compound; system; functional; remark; lower limit of log10 of the uptake-rate ratio Mo(110)/SiOCH at 150 °C; orders of magnitude by which uptake on Mo(110) is faster than on SiOCH at 150 °C, upper limit
bare Mo(110) versus methylated amorphous SiO2 (a model of SiOCH), with 2.8 Si-CH3 and 1.4 OH per nm²; "initial uptake of bis(ethylcyclopentadienyl)ruthenium after the inhibitor bis(dimethylamino)dimethylsilane (100 Pa; a layer with a one-molecule gap in each cell wherever it stays, which leaves SiOCH with none), under 10 Pa of precursor"; transition-state theory on optB88-vdW//r2SCAN+rVV10 (no better than guessing on published processes); "r2SCAN+rVV10 missed its lab check on sticking probabilities; first steps on ideal surfaces, not a film's selectivity; one patch of a glass that a learned potential made; the limits are for a further step that takes 1 s or no time; the slab may have a lower form; this approach missed its lab check on selectivity; uptake on Mo(110) may be too high; uptake on SiOCH may be too high"; 14.4; 18.1